First-principles data

Y6As5S (C2/m) by DFT (r2SCAN) => shortest bond length from Y to its first coordination sphere 2.880 Å, maximum distance from Y to its first-shell neighbors 2.898 Å